Compound, System, Theory, Distance between the central B and the leaving O [Å]
intermediate in the aqueous cleavage of the B-O bond of B(OH)2-OSi(OH)3 (a cluster model of borosilicate glass) by OH⁻, "1 further explicit water, etchant at 1 mol/L, associative path; at this point: adduct", B3LYP-D4/C-PCM, 1.489